Co on Al's site in rhombohedral LaAlO3 (R-3c) (net spin 0 μB at charge 0 and 1 μB at charge -1, in a metastable form at charge -1) was studied in DD-r²SCAN + one-dimensional multiphonon theory with HSE06 coupling (remark: a lower electronic state was found; a real capture probably passes through an excited state; from an extrapolated curve; such values missed their lab check badly, and real capture can be far faster), where its direct multiphonon capture cross-section at 300 K (electron capture at charge 0) equals 3.4e-19 cm². The F_O defect in α-Al2O3 (No. 167) (total magnetization (μB): 0 for q = +1, 1 for q = 0) was studied in r²SCAN + one-dimensional multiphonon theory with HSE06 coupling (remark: one charge is never the lowest (negative U); one charge would lose its carrier to a band; from an extrapolated curve; other routes probably dominate; such values missed their lab check badly, and real capture can be far faster), where its direct multiphonon capture cross-section at 300 K (electron capture at charge +1) equals 1.9e-21 cm². Si_Al-Va_Al in wurtzite AlN (total magnetization (μB): 1 for q = -1, 0 for q = -2, metastable minimum for q = -1) was studied in r²SCAN + one-dimensional multiphonon theory with HSE06 coupling (remark: from an extrapolated curve; other routes probably dominate; such values missed their lab check badly, and real capture can be far faster), where its direct multiphonon capture cross-section at 300 K (hole capture at charge -2) equals 6.6e-20 cm². Li_Ga-Mg_Ga in wurtzite GaN (total magnetization (μB): 2 for q = -1, 1 for q = -2) was studied in HSE06 + one-dimensional multiphonon theory (remark: the pair isn't bound at some charges; from an extrapolated curve; near or past the s-wave limit, so it only shows fast capture; such values missed their lab check badly, and real capture can be far faster), where its direct multiphonon capture cross-section at 300 K (hole capture at charge -2) equals 1.8e-13 cm², its direct multiphonon capture cross-section at 150 K (hole capture at charge -2) equals 2.5e-13 cm², its direct multiphonon capture cross-section at 450 K (hole capture at charge -2) equals 1.7e-13 cm², its direct multiphonon capture coefficient at 300 K (hole capture at charge -2) equals 1.8e-06 cm³/s and its activation energy of the capture cross-section near 300 K (hole capture at charge -2) equals -0.01 eV.